DFT results

Task: estimate the result of a collision-limit estimate on PBE0-D3(BJ) for the gas-phase reaction InF3(py) → InF3 + pyridine (py: pyridine) (remark: not checked against measurements).
Answer: upper bound on log10(k∞/s⁻¹) at 200 °C 1.1, upper bound on log10(k∞/s⁻¹) at 300 °C 4.0 and upper bound on log10(k∞/s⁻¹) at 400 °C 6.0

Q: What does HSE06 hybrid DFT give for a N_{S}-Va_{S} pair in 2H-tungsten(IV) sulfide (#194) (2H polytype, at the measured lattice, charge -1, C1 symmetry, local vibrational mode: the 3rd highest of 4)?
A: The harmonic wavenumber is 557 cm-1.

Q: What does r²SCAN+rVV10 on r²SCAN geometries give for an interstitial Co atom in normal-density a-SiO2 generated by bond switching (net charge -1, Fermi energy at midgap, cell average over ground-state sites) (remark: not checked against measurements; the glass is a bond-switching model)?
A: The solution energy with bulk cobalt as the reference state is 4.94 eV and the incorporation energy relative to an isolated Co atom is 0.04 eV.

Task: estimate the harmonic transition-state theory on RPBE//rev-vdW-DF2 result for the SiH2I2* → SiH2I* + I* elementary reaction on Si-terminated IrSi ((011) facet, axes b < a < c) with an F precoverage of 5.1 per nm² (slab area 1.57 × 10⁻¹⁴ cm² per cell) (remark: a bond is so stretched that an adsorbate may be little more than its pieces; an adsorbed state may be short-lived).
Answer: base-10 logarithm of the per-site reverse rate constant in s⁻¹ at 300 °C and unit coverages -7.7